{"formula": "CrB in contact with ZnO(000-1)", "xc": "DFT-r2SCAN", "specific interface energy γ_i [J/m²]": 0.56}
{"formula": "NbH2 in contact with 6H-SiC(000-1)", "xc": "DFT-r2SCAN", "specific interface energy γ_i [J/m²]": 1.36}
{"formula": "ScSi in contact with InAlAs2(110)", "xc": "DFT-r2SCAN", "specific interface energy γ_i [J/m²]": 0.30}
{"formula": "Au3Zn in contact with Si(110)", "xc": "DFT-r2SCAN", "specific interface energy γ_i [J/m²]": 0.60}
{"formula": "WIr3 in contact with AlSb(001)", "xc": "DFT-r2SCAN", "specific interface energy γ_i [J/m²]": 0.73}
{"formula": "TaNi3 in contact with β-Ga2O3(100)", "xc": "DFT-r2SCAN", "specific interface energy γ_i [J/m²]": 1.77}
{"formula": "NiSb in contact with O-terminated diamond(111)", "xc": "DFT-r2SCAN", "specific interface energy γ_i [J/m²]": -1.32}
{"formula": "YSi in contact with InGaP2(001)", "xc": "DFT-r2SCAN", "specific interface energy γ_i [J/m²]": -1.41}
{"formula": "Au in contact with Si(111)", "xc": "DFT-r2SCAN", "specific interface energy γ_i [J/m²]": 0.47}
{"formula": "NbB in contact with GaN(000-1)", "xc": "DFT-r2SCAN", "specific interface energy γ_i [J/m²]": 1.31}
{"formula": "V2AlC in contact with β-Ga2O3(001)", "xc": "DFT-r2SCAN", "specific interface energy γ_i [J/m²]": 0.01}
{"formula": "HfZn2 in contact with H-terminated diamond(001)", "xc": "DFT-r2SCAN", "specific interface energy γ_i [J/m²]": 1.80}
{"formula": "PdZn in contact with α-Ga2O3(11-20)", "xc": "DFT-r2SCAN", "specific interface energy γ_i [J/m²]": 1.36}
{"formula": "PtSi in contact with InGaP2(001)", "xc": "DFT-r2SCAN", "specific interface energy γ_i [J/m²]": 0.71}
{"formula": "RhBi in contact with ZnO(000-1)", "xc": "DFT-r2SCAN", "specific interface energy γ_i [J/m²]": 1.26}
{"formula": "Sr in contact with AlSb(110)", "xc": "DFT-r2SCAN", "specific interface energy γ_i [J/m²]": -1.79}